DFT results

Within PBEsol, tetragonal Rh₅Ni [P4/mmm] (uniaxially strained by +2% along [001]) is found to have a density of states within about 0.2 eV of the Fermi level of 1.493 states/eV per atom, an energy relative to the unstrained cell of 4.518 meV/atom and a uniaxial stress, positive in tension of 5.280 GPa.

tetragonal ScLa₂ [I4/mmm] was studied in r2SCAN, where its density of states within about 0.2 eV of the Fermi level equals 1.630 states/eV per atom, its Drude plasma energy (mean over directions) equals 3.649 eV, its Drude plasma energy (in the basal plane) equals 3.846 eV, its Drude plasma energy (along c) equals 3.217 eV, its resistivity times mean free path, ρλ (mean over directions) equals 13.35 10⁻¹⁶ Ω m² and its resistivity times mean free path, ρλ (in the basal plane) equals 11.88 10⁻¹⁶ Ω m².

Ru was studied in rev-vdW-DF2, where its density of states within about 0.2 eV of the Fermi level equals 0.818 states/eV per atom and its mean Fermi velocity equals 6.453 10⁵ m/s.

Within HSE06, tetragonal Ti₃IrRh₂ [P4/mmm] is found to have a density of states within about 0.2 eV of the Fermi level of 0.488 states/eV per atom.

Within HSE06, CoPd5 [P-62m] is found to have a density of states within about 0.2 eV of the Fermi level of 0.528 states/eV per atom, a spin polarisation near the Fermi level of -57.70 % and a largest spin moment on one atom of 2.590 μB.

trigonal Cd₃STe₂ [P3̄m1] was studied in PBEsol, where its density of states within about 0.2 eV of the Fermi level equals 0.320 states/eV per atom.

Ta5Mo [P4/mmm] was studied in r2SCAN, where its density of states within about 0.2 eV of the Fermi level equals 1.080 states/eV per atom.

Within r2SCAN, Ta2V [P4/nmm] is found to have a density of states within about 0.2 eV of the Fermi level of 1.395 states/eV per atom.